DFT results

Formula, Symmetry, System, Method, Remark, Formation energy ΔE_f with the Fermi level at the center of the bandgap [eV]
orthorhombic perovskite LaYO₃, -, "chlorine at the oxygen position (Cl_O), position 8d, fractional coordinates 0.19, 0.57, 0.69, growth limit with the lowest E_form for this defect", r2SCAN with HSE06 band edges, -, 0.68
brannerite-type CdV₂O₆, "C2/m, monoclinic", "chlorine at the oxygen position (Cl_O), Wyckoff position 4i (0.33, 0, 0.87), at the chemical potential limit that most favours the defect", r2SCAN with HSE06 band edges, further charges may be stable, 0.29